First-principles data

## tetragonal PtCaBa(1 0 0) surface (P4/nmm, No. 129), 7.1 Å thick film
r2SCAN+rVV10 results
average DOS within approximately ±0.2 eV of the Fermi level: 0.340 states/eV per atom

## monoclinic Ca₃N₂ (C2/m, No. 12), point defect C_N (site 2 of 3), 1-in-12 replacement
DFT-HSE06 results
remark: doubtful: two programs disagree under PBEsol
largest on-site spin moment: 0.657 μB

## monoclinic Pd₇Fe₅(1 0 0) surface (C2/m, No. 12), 13.2 Å thick film
DFT-PBEsol results
average DOS within approximately ±0.2 eV of the Fermi level: 0.851 states/eV per atom
near-E_F spin polarization: -56.83 %
largest on-site spin moment: 3.185 μB

## orthorhombic Pd₃K₂Te₄ (Fmmm, No. 69)
DFT-HSE06 results
a: 6.705 Å
length of lattice vector b: 11.89 Å
c: 14.03 Å
D_calc: 5.391 g/cm3
average nearest-neighbour interatomic distance: 2.888 Å
minimum atomic pair distance r_min: 2.617 Å

## Tl3In2I5 (C2/m), (110) surface, 9.2 Å film
DFT-HSE06 results
calculated direct band gap: 2.813 eV

## tetragonal Al₅Ni₂Nb(1 0 0) surface (I4/mmm, No. 139), 9.8 Å thick film
r2SCAN+rVV10 results
remark: doubtful
average DOS within approximately ±0.2 eV of the Fermi level: 0.325 states/eV per atom

## Heusler AlCo₂Ta(1 1 0) surface, 8.3 Å thick film
DFT-r2SCAN results
γ_surf: 2.78 J/m²

## tetragonal Sn₄Ru₄Sr₃ (I-42m, No. 121), neutral point defect V_Sn, vs. pure elements, 33 atoms/cell
PET-MAD-S 1.6 (machine-learned potential) results
defect formation enthalpy ΔH_f: 3.00 eV

## monoclinic Cu₂Ag₃Co(1 0 0) surface (C2/m, No. 12), 8.2 Å thick film
DFT-r2SCAN results
workfunction: 4.34 eV

## YScNb2O8 (I-4)
DFT-r2SCAN results
strong-absorption onset (α = 10 μm⁻¹): 4.477 eV
reflectance at 589 nm: 15.85 %
real refractive index (589 nm): 2.323
optical extinction coefficient at a wavelength of 589 nm: 0.000
real refractive index (193 nm): 2.682
optical extinction coefficient at a wavelength of 193 nm: 1.098

## rhombohedral Hf₂Al₂Ti₂C₅ (R-3m, No. 166), neutral point defect Hf_Al, vs. pure elements, 33 atoms/cell
vdW-DF results
remark: doubtful: it includes the strain energy of another functional's geometry
defect formation enthalpy ΔH_f: 0.89 eV

## MoVS4 (Cm), sheet, 1 layer
SCAN+rVV10 results
average DOS within approximately ±0.2 eV of the Fermi level: 0.463 states/eV per atom